Calculated properties

Crystal, Space group, System, Theory, Remark, Result
Ta2Ga3, P4/m, "(100) surface, 9.5 Å film", PET-MAD-S 1.6 (machine-learned potential), -, surface energy σ 1.99 J/m²
rhombohedral ordered AlP0.4As0.6, R3m, "Al-site Si (site 3 of 5), 1 in every 15 substituted", DFT (r2SCAN), -, a 3.956 Å; c lattice constant 48.08 Å; avg. dopant–NN distance (4 neighbors) 2.365 Å; relative variation of the volume per atom -0.632 %
monoclinic SnGe4STe4, Cm, "(010)-oriented surface, 4.2 Å slab", HSE06@PBE, -, "calculated direct gap Eg,dir 1.364 eV"
Ag2CuSn, P21/m, -, DFT (PBEsol), -, E_f 0.00 eV/atom
VS2, P-3m1, "sheet, 4 layers", LDA (VWN), -, D(E) averaged from about 0.2 eV below to about 0.2 eV above EF 0.675 states/eV per atom
TaNbO5, P2/m, -, DFT (PBE), -, E_f -2.73 eV/atom
tetragonal ScVMnCo, P4mm, -, MACE-MPA-0 (machine-learned potential), -, Voigt–Reuss–Hill shear modulus 49.87 GPa; Hill-averaged Young's modulus 132.9 GPa; elastic constant C11 240.5 GPa; elastic constant C12 69.22 GPa; elastic constant C13 99.06 GPa; elastic constant C33 176.8 GPa
orthorhombic NbWMoC3, Amm2, "(010)-oriented surface, 8.9 Å slab", DFT (PBE), -, average distance from each atom to its closest neighbor 2.135 Å; film thickness t from the outermost nuclear positions 7.266 Å; smallest interatomic separation 2.003 Å
monoclinic Ga5Al2As7, Cm, "neutral Ga vacancy (site 4 of 5), 42-atom supercell, referenced to the pure elements", DFT (PBEsol), -, defect formation enthalpy ΔHf 3.24 eV
orthorhombic TiTa, Cmmm, -, RPBE, -, calculated VBM–CBM gap 0.00 eV
BaCaSi4, C2221, "(110) surface, 19.5 Å film", DFT (PBEsol), -, average distance from each atom to its closest neighbor 2.630 Å; film thickness t from the outermost nuclear positions 17.93 Å; smallest interatomic separation 2.333 Å
trigonal ordered Hf0.5Zr0.5S2, P-3m1, "Zr-site Sb, 1 in every 4 substituted", DFT (LDA), "doubtful: the moment doesn't fit the electron count, so bands are partly filled on this k-mesh", net spin magnetisation per cell 0.557 Bohr magnetons; maximum atom-resolved spin moment 0.081 Bohr magnetons